Computed values

## Ca3Cu3Ge (C2/m)
r2SCAN results
reflectance (λ = 450 nm): 46 %
reflectance (λ = 550 nm): 56 %
reflectance (λ = 633 nm): 58 %
reflectance (λ = 650 nm): 58 %

## ordered Rb₀.₅Li₀.₅Br (Cmcm)
r2SCAN+rVV10 results
4p orbital population per Rb atom (occupied states): 6.0
Rb 4p-band center vs. VBM (occupied states): -8.99 eV
4p orbital population per Br atom (occupied states): 5.8
Br 4p-band center vs. VBM (occupied states): -0.93 eV

## TiTaRhAu (P4mm)
r2SCAN results
magnitude of C_Q(Ta): 739 MHz
max. NQR freq. (Ta): 158 MHz
principal EFG component V_zz at the Rh site: -13.0 ×10²¹ V/m²
EFG asymmetry parameter η at the Rh site: 0.00

## Au₃PtIr₂La₆ (C2/m)
r2SCAN results
remark: metallic, and in good metals electrons carry most of the heat
B/G: 2.57
speed of longitudinal sound waves: 3.20 km s⁻¹
v_t: 1.62 km s⁻¹
average elastic wave velocity v_m: 1.82 km s⁻¹
Debye temperature θ_D: 178 K
theoretical minimum κ_L: 0.39 W/m·K

## IrRh₃K₄S₈ (R-3m)
r2SCAN results
electron density-of-states effective mass: 1.2 m_0
N_C (300 K): 3.5e+19 cm⁻³
spacing of the two lowest CBs: 0.13 eV
m_h*: 1.4 m_0
hole density-of-states effective mass: 5.4 m_0
effective density of states in the valence band at room temperature: 3.2e+20 cm⁻³

## CrMgCaO₄F (C2/c)
r2SCAN+U results
net magnetic moment μ: 0.0 μB/atom

## Pd₆AgYO₈ (Pm-3)
r2SCAN results
Bader volume averaged over Ag sites: 15.7 Å^3
Bader volume averaged over Y sites: 11.5 Å^3
Bader volume averaged over Pd sites: 14.4 Å^3
Bader volume averaged over O sites: 9.9 Å^3

## MnSbO (P4/nmm)
r2SCAN+rVV10 results
net magnetic moment μ: 0.0 μB/atom

## V6IrAs (Pm-3)
r2SCAN results
interband part of Im ε(ω) at a photon energy of 3 eV: 20
interband part of Im ε(ω) at a photon energy of 5 eV: 11

## Ga₂BaO₄ (Ama2)
r2SCAN results
CBM effective mass: 0.40 m_0

## UBi₂Tl₂Se₆ (C2/m)
r2SCAN+rVV10 results
CBM effective mass: 8.50 m_0

## Rb₃P₁₁ (Pbcn)
r2SCAN+rVV10 results
electron density-of-states effective mass: 1.1 m_0
N_C (300 K): 3e+19 cm⁻³
spacing of the two lowest CBs: 0.05 eV
m_h*: 10 m_0
hole density-of-states effective mass: 12 m_0
effective density of states in the valence band at room temperature: 1e+21 cm⁻³

## Cd₂FeP₂O₈ (P-1)
r2SCAN+U results
electron mass 12° off the [101] direction: 0.44 m_0
m_e* at 16° from b: 0.47 m_0
electron mass 26° off the [10−1] direction: 0.50 m_0

## Ga₂PtLa₈ (C2/m)
r2SCAN results
interband part of Im ε(ω) at a photon energy of 3 eV: 10
interband part of Im ε(ω) at a photon energy of 5 eV: 5.6

## Ga₄Cu₂Pd₃ (C2/m)
r2SCAN results
K_0: 139 GPa

## NaLiIn2Te4 (I-4)
r2SCAN+rVV10 results
5s orbital population per In atom (occupied states): 1.1
In 5s-band center vs. VBM (occupied states): -5.56 eV
5p orbital population per In atom (occupied states): 1.7
5s orbital population per Te atom (occupied states): 1.7
Te 5s-band center vs. VBM (occupied states): -10.19 eV
5p orbital population per Te atom (occupied states): 4.6

## AlGa₂MgSr (I-4m2)
r2SCAN results
4s orbital population per Ga atom (occupied states): 1.2
mean energy of the filled gallium 4s states measured from the Fermi level: -6.65 eV
4p orbital population per Ga atom (occupied states): 2.9
mean energy of the filled gallium 4p states measured from the Fermi level: -2.37 eV
3p orbital population per Al atom (occupied states): 2.4
mean energy of the filled aluminum 3p states measured from the Fermi level: -3.16 eV

## C₁₄H₁₁ClN₂OS (P-1)
r2SCAN+rVV10 results
V/N: 10 A^3/atom

## CuBa₂O₄ (I4/mmm)
r2SCAN results
density of states at the Fermi energy: 0.34 per eV per atom

## Ga₄Cu₃RuY₂ (P-4m2)
r2SCAN results
enthalpy of formation: -0.5 eV per atom

## AgPtSr₂N (P4/mmm)
r2SCAN results
volume-specific absorption cross-section σ_abs/V of a small sphere in H₂O (400–700 nm): 26 μm²/μm³
volume-specific absorption cross-section σ_abs/V of a small sphere in H₂O (700–1350 nm): 9.7 μm²/μm³

## Zn₂Y₃Si₄ (C2/m)
r2SCAN results
principal EFG component V_zz at the Zn site: 1.36 ×10²¹ V/m²
EFG asymmetry parameter η at the Zn site: 0.64
magnitude of C_Q(Zn): 4.02 MHz
max. NQR freq. (Zn): 1.13 MHz

## Pd7Ag3 (C2/m)
r2SCAN results
4d orbital population per Pd atom (occupied states): 9.4
mean energy of the filled palladium 4d states measured from the Fermi level: -2.18 eV
4d orbital population per Ag atom (occupied states): 9.8
mean energy of the filled silver 4d states measured from the Fermi level: -4.20 eV

## C₁₂H₁₀Cl₂HgN₂O₄ (P-1)
r2SCAN+rVV10 shifted to the HSE06 gap results
refractive index at 589 nm in a direction 29° from the a axis: 1.64
principal refractive index at 589 nm (axis inclined 47° to c): 1.91
principal refractive index at 589 nm (axis inclined 44° to c): 2.04